* Cu₃ZnInSnO₆ [C2]: HSEsol mean atomic volume 12.5 A^3/atom
* AgMo3O10 [P-4m2]: r²SCAN+U mean atomic volume 19.4 A^3/atom